Calculated properties

(2 0 1)-oriented L10 CoPt surface / DFT-r2SCAN / work function φ 4.79 eV
(20-21)-oriented Au5K surface (space group #191) / DFT-r2SCAN / work function φ 4.04 eV
Cu9Zn2Si2 (space group I-43m), (100) surface / DFT-r2SCAN / work function φ 4.50 eV
(1 1 2)-oriented CeMg2Si2-type As2BaPd2 surface / DFT-r2SCAN / work function φ 3.37 eV
(0 0 1)-oriented Ag3Mn surface (space group #74) / DFT-r2SCAN / work function φ 4.14 eV
(0 0 1)-oriented HReV2 surface (space group #119) / DFT-r2SCAN / work function φ 4.52 eV
yttrium monocarbide (YC) (space group #12), (4 0 -1)-oriented surface / r2SCAN+rVV10 / work function φ 3.47 eV
(1 1 0)-oriented Ga3Ge4Ir3 surface (space group #229) / DFT-r2SCAN / work function φ 4.48 eV
Th3As4 (space group P4/nmm), (110) surface / DFT-r2SCAN / work function φ 3.26 eV
(0001)-oriented C2NOTi4 surface (space group #166) / DFT-r2SCAN / work function φ 4.57 eV
(10-10)-oriented Al4Zr5 surface (space group #193) / DFT-r2SCAN / work function φ 4.46 eV
(0001)-oriented Br2NY2 surface (space group #164) / DFT-r2SCAN / work function φ 4.11 eV